Calculated properties

With DFT (r2SCAN), we obtain for LaGeF7 [P2_1/c] a dNN(Ge–F) of 1.80 angstrom and a dNN(La–F) of 2.31 angstrom. With r2SCAN+U, we obtain for Cr2BiYO6 [R3] a dNN(Cr–O) of 1.97 angstrom, a dNN(Y–O) of 2.27 angstrom and a dNN(Bi–O) of 2.36 angstrom. With DFT (r2SCAN), we obtain for Mn2CrV6 [C2/m] a dNN(V–Mn) of 2.53 angstrom, a dNN(V–Cr) of 2.54 angstrom and a nearest-neighbour V–V distance of 2.54 angstrom. With DFT (r2SCAN), we obtain for CuAcO3 [Pm-3m] a dNN(Cu–O) of 1.96 angstrom and a dNN(Ac–O) of 2.77 angstrom. With DFT (r2SCAN), we obtain for AlZnTi4C2 [P-6m2] a dNN(Ti–C) of 2.10 angstrom, a dNN(Ti–Zn) of 2.86 angstrom and a dNN(Ti–Al) of 2.88 angstrom. Calculations on holmium sesquiselenide [Fddd] with r2SCAN+rVV10 yield a dNN(Ho–Se) of 2.82 angstrom. Calculations on MgIrSi [Pnma] with DFT (r2SCAN) yield a dNN(Ir–Si) of 2.39 angstrom and a dNN(Mg–Si) of 2.75 angstrom. Calculations on SnCo2Sc [P6_3/mmc] with DFT (r2SCAN) yield a nearest-neighbour Co–Co distance of 2.25 angstrom, a dNN(Co–Sn) of 2.63 angstrom and a dNN(Sc–Co) of 2.65 angstrom. With r2SCAN+rVV10, we obtain for RbTaCl6 [R-3m] a dNN(Ta–Cl) of 2.35 angstrom and a dNN(Rb–Cl) of 3.50 angstrom. Calculations on Ba2CuGa [P21/m] with DFT (r2SCAN) yield a dNN(Cu–Ga) of 2.43 angstrom and a dNN(Ba–Cu) of 3.24 angstrom. With r2SCAN+rVV10, we obtain for U2NaK3Te6 [C2/m] a dNN(U–Te) of 3.07 angstrom, a dNN(Na–Te) of 3.24 angstrom and a dNN(K–Te) of 3.41 angstrom. With DFT (r2SCAN), we obtain for strontium aluminate [Pnma] a dNN(Al–O) of 1.90 angstrom and a dNN(Sr–O) of 2.43 angstrom. With r2SCAN+rVV10, we obtain for Tl6SeBr2Cl2 [C2/m] a dNN(Tl–Se) of 2.98 angstrom, a dNN(Tl–Cl) of 3.02 angstrom and a dNN(Tl–Br) of 3.13 angstrom. Calculations on SnV8Nb3 [P3m1] with DFT (r2SCAN) yield a nearest-neighbour V–V distance of 2.48 angstrom, a dNN(Nb–V) of 2.92 angstrom and a dNN(V–Sn) of 2.97 angstrom. With DFT (r2SCAN), we obtain for Ca2Zn4AlSi3 [P-4m2] a dNN(Zn–Si) of 2.38 angstrom, a dNN(Zn–Al) of 2.55 angstrom and a dNN(Ca–Si) of 3.12 angstrom. With r2SCAN+rVV10, we obtain for AlZn2NaSe4 [I-42m] a dNN(Al–Se) of 2.38 angstrom, a dNN(Zn–Se) of 2.48 angstrom and a dNN(Na–Se) of 2.72 angstrom. Calculations on AgTlTeO3 [Iba2] with r2SCAN+rVV10 yield a dNN(Te–O) of 1.88 angstrom, a dNN(Ag–O) of 2.31 angstrom and a dNN(Tl–O) of 2.52 angstrom. With DFT (r2SCAN), we obtain for Ca4Al6CrO16 [I-4] a dNN(Cr–O) of 1.64 angstrom, a dNN(Al–O) of 1.73 angstrom and a dNN(Ca–O) of 2.31 angstrom. With DFT (r2SCAN), we obtain for RhBiTe [Pmn2_1] a dNN(Rh–Te) of 2.64 angstrom and a dNN(Bi–Rh) of 2.71 angstrom. Calculations on maricite-type sodium cobalt phosphate with r2SCAN+U yield a dNN(P–O) of 1.53 angstrom, a dNN(Co–O) of 1.99 angstrom and a dNN(Na–O) of 2.28 angstrom. With DFT (r2SCAN), we obtain for CuTi2O10P2 [P2_1/c] a dNN(P–O) of 1.53 angstrom, a dNN(Ti–O) of 1.75 angstrom and a dNN(Cu–O) of 1.95 angstrom. Calculations on Ti2RhS4 [C2/m] with DFT (r2SCAN) yield a dNN(Rh–S) of 2.41 angstrom and a dNN(Ti–S) of 2.41 angstrom. Calculations on FeCrTa2 [P4/mmm] with DFT (r2SCAN) yield a dNN(Ta–Cr) of 2.65 angstrom and a dNN(Ta–Fe) of 2.65 angstrom. Calculations on Al4Au6La [P-6m2] with DFT (r2SCAN) yield a dNN(Au–Al) of 2.55 angstrom and a dNN(La–Au) of 3.30 angstrom. With DFT (r2SCAN), we obtain for Ga3Pd2Sc2Ge [Cm] a dNN(Ga–Ge) of 2.53 angstrom, a dNN(Pd–Ga) of 2.54 angstrom, a dNN(Pd–Ge) of 2.55 angstrom and a dNN(Sc–Pd) of 2.81 angstrom. With r2SCAN+rVV10, we obtain for CsScSn2Cl8 [P-3] a dNN(Sn–Cl) of 2.45 angstrom, a dNN(Sc–Cl) of 2.48 angstrom and a dNN(Cs–Cl) of 3.56 angstrom. With DFT (r2SCAN), we obtain for Cu2PtPdSc4 [R-3m] a dNN(Sc–Cu) of 2.81 angstrom, a dNN(Sc–Pt) of 2.81 angstrom and a dNN(Sc–Pd) of 2.83 angstrom. With DFT (r2SCAN), we obtain for AgPH2Se4 [P1] a dNN(H–Se) of 1.48 angstrom, a dNN(P–Se) of 2.15 angstrom and a dNN(Ag–Se) of 2.62 angstrom. With DFT (r2SCAN), we obtain for MgLa12Si5 [Immm] a nearest-neighbour Si–Si distance of 2.39 angstrom, a dNN(La–Si) of 3.05 angstrom and a dNN(La–Mg) of 3.56 angstrom. Calculations on RhNb5 [Cmmm] with DFT (r2SCAN) yield a nearest-neighbour Nb–Nb distance of 2.80 angstrom and a dNN(Nb–Rh) of 2.80 angstrom. With DFT (r2SCAN), we obtain for Mn12Dy2P7 [P-6] a dNN(Mn–P) of 2.30 angstrom and a dNN(Dy–P) of 2.87 angstrom. With r2SCAN+rVV10, we obtain for Tb2PmK3Se6 [C2/m] a dNN(Tb–Se) of 2.89 angstrom, a dNN(Pm–Se) of 2.94 angstrom and a dNN(K–Se) of 3.25 angstrom.